Computed values

CH6MnN10 in P2_1/c; r2SCAN+rVV10; pressure derivative of the band gap -109 meV/GPa; theoretical ∂E_g/∂(ln V) 2.09 eV; theoretical V(∂E_g^dir/∂V) 1.37 eV; d ln μ/d ln V of the magnetic moment μ 0.01; bulk modulus 19.3 GPa
Ag3P2S8 in P-3m1; r2SCAN+rVV10; ΔE_f -0.12 eV/atom